{"compound": "Fr2ZnCdI6 (francium zinc cadmium iodide)", "space_group": "P-3m1", "system": "using the Fr2MgZnI6 cell parameters", "method": "r²SCAN", "frequency of the lowest Γ-point optical mode (negative values denote imaginary frequencies) [cm-1]": 24.63, "mean high-frequency relative permittivity": 3.885, "polarization-averaged long-wavelength refractive index": 1.971, "extraordinary minus ordinary refractive index": 0.064}
{"compound": "IrCoNi2Si2 (iridium cobalt nickel silicide)", "space_group": "P4mm", "method": "SevenNet-l3i5 (machine-learned potential)", "frequency of the lowest Γ-point optical mode (negative values denote imaginary frequencies) [cm-1]": 109.6}
{"compound": "HfZrGe2O8", "space_group": "I-4m2", "method": "r²SCAN", "frequency of the lowest Γ-point optical mode (negative values denote imaginary frequencies) [cm-1]": 112.1, "mean high-frequency relative permittivity": 4.081, "polarization-averaged long-wavelength refractive index": 2.020, "extraordinary minus ordinary refractive index": 0.098}
{"compound": "Ti3O", "space_group": "R-3c", "method": "r²SCAN", "frequency of the lowest Γ-point optical mode (negative values denote imaginary frequencies) [cm-1]": 160.8}
{"compound": "Sr2PdAg intermetallic", "space_group": "R3m", "method": "r²SCAN", "frequency of the lowest Γ-point optical mode (negative values denote imaginary frequencies) [cm-1]": 65.02}
{"compound": "FeAl2Si (iron aluminum silicide)", "space_group": "P63/mmc", "method": "PET-OMat-S (machine-learned potential)", "frequency of the lowest Γ-point optical mode (negative values denote imaginary frequencies) [cm-1]": 144.1}
{"compound": "Sc2TiSiC", "space_group": "P4/mmm", "system": "using the Sc2TiGaC cell parameters", "method": "PBEsol", "frequency of the lowest Γ-point optical mode (negative values denote imaginary frequencies) [cm-1]": 123.7}
{"compound": "CdIn4As4Se", "space_group": "R3m", "method": "PET-MAD-S 1.6 (machine-learned potential)", "frequency of the lowest Γ-point optical mode (negative values denote imaginary frequencies) [cm-1]": 27.20, "lattice thermal conductivity at 300 K, averaged over x, y and z [W/m-K]": 8.974, "lattice thermal conductivity κ_⊥ (normal to c) at 300 K [W/m-K]": 9.654, "lattice thermal conductivity (κ_xx + κ_yy + κ_zz)/3 at 300 K with one isotope per element [W/m-K]": 9.040}
{"compound": "Cu2HgPbSe4 (copper mercury lead selenide)", "space_group": "I-42m", "method": "PET-OMat-S (machine-learned potential)", "frequency of the lowest Γ-point optical mode (negative values denote imaginary frequencies) [cm-1]": 40.38}
{"compound": "Ba3SnO (barium tin oxide)", "space_group": "Pm-3m", "system": "using the Sr3SnO cell parameters", "method": "HSE06", "frequency of the lowest Γ-point optical mode (negative values denote imaginary frequencies) [cm-1]": 31.74}
{"compound": "beta-MoB", "space_group": "Cmcm", "method": "vdW-DF3-opt2", "frequency of the lowest Γ-point optical mode (negative values denote imaginary frequencies) [cm-1]": 197.9}
{"compound": "Ti2Ta4N3", "space_group": "Cm", "method": "PBEsol", "frequency of the lowest Γ-point optical mode (negative values denote imaginary frequencies) [cm-1]": 126.2, "λ_e-ph": 0.268, "electronic mean free path ℓ at 300 K [nm]": 7.999}
{"compound": "Li2Sr2BrCl5", "space_group": "P1", "system": "using the Li2Ca2BrCl5 cell parameters", "method": "PBEsol", "frequency of the lowest Γ-point optical mode (negative values denote imaginary frequencies) [cm-1]": 72.24}
{"compound": "CrMo2Co6Zn3 intermetallic", "space_group": "Cmmm", "method": "r²SCAN", "frequency of the lowest Γ-point optical mode (negative values denote imaginary frequencies) [cm-1]": 128.6}
{"compound": "Au3Cu intermetallic", "space_group": "I4/mmm", "method": "EAM (force field)", "frequency of the lowest Γ-point optical mode (negative values denote imaginary frequencies) [cm-1]": 82.83}
{"compound": "Ba2LuPdO6 (barium lutetium palladium oxide)", "space_group": "Fm-3m", "method": "MACE-MPA-0 (machine-learned potential)", "frequency of the lowest Γ-point optical mode (negative values denote imaginary frequencies) [cm-1]": 74.35}
{"compound": "D022 TaAl3", "system": "+2% equibiaxial strain in (001)", "method": "HISS+SOC", "frequency of the lowest Γ-point optical mode (negative values denote imaginary frequencies) [cm-1]": 166.4}
{"compound": "Cd6SnO8 (cadmium tin oxide)", "space_group": "Fm-3m", "method": "r²SCAN", "frequency of the lowest Γ-point optical mode (negative values denote imaginary frequencies) [cm-1]": 62.70, "lattice thermal conductivity at 300 K, averaged over x, y and z [W/m-K]": 4.361, "lattice thermal conductivity (κ_xx + κ_yy + κ_zz)/3 at 300 K with one isotope per element [W/m-K]": 4.391}
{"compound": "ordered BeS0.2Te0.8", "space_group": "R3m", "method": "r²SCAN", "frequency of the lowest Γ-point optical mode (negative values denote imaginary frequencies) [cm-1]": 49.99}
{"compound": "Co2B (cobalt boride)", "space_group": "I4/mcm", "system": "+1.6% biaxial (001) strain at constant perpendicular cell length", "method": "HSE06", "frequency of the lowest Γ-point optical mode (negative values denote imaginary frequencies) [cm-1]": -606.9}
{"compound": "Pb2Sn2CdTe5", "space_group": "P3m1", "method": "SevenNet-l3i5 (machine-learned potential)", "frequency of the lowest Γ-point optical mode (negative values denote imaginary frequencies) [cm-1]": 18.67}
{"compound": "CuIn2PS2", "space_group": "I-4m2", "method": "r²SCAN", "frequency of the lowest Γ-point optical mode (negative values denote imaginary frequencies) [cm-1]": 57.13, "lattice thermal conductivity at 300 K, averaged over x, y and z [W/m-K]": 7.962, "lattice thermal conductivity κ_⊥ (normal to c) at 300 K [W/m-K]": 8.820, "lattice thermal conductivity (κ_xx + κ_yy + κ_zz)/3 at 300 K with one isotope per element [W/m-K]": 7.989}
{"compound": "InGa5P3As3", "space_group": "P3m1", "method": "r²SCAN", "frequency of the lowest Γ-point optical mode (negative values denote imaginary frequencies) [cm-1]": 37.24, "lattice thermal conductivity at 300 K, averaged over x, y and z [W/m-K]": 23.52, "lattice thermal conductivity κ_⊥ (normal to c) at 300 K [W/m-K]": 27.86, "lattice thermal conductivity (κ_xx + κ_yy + κ_zz)/3 at 300 K with one isotope per element [W/m-K]": 24.04}
{"compound": "NiAl", "space_group": "P6/mmm", "method": "r²SCAN", "frequency of the lowest Γ-point optical mode (negative values denote imaginary frequencies) [cm-1]": 136.1}